## CoNiW2P4 [P-3m1]
SevenNet-0 (machine-learned potential) results
remark: without LO-TO splitting
highest optical phonon frequency at Γ: 338 cm-1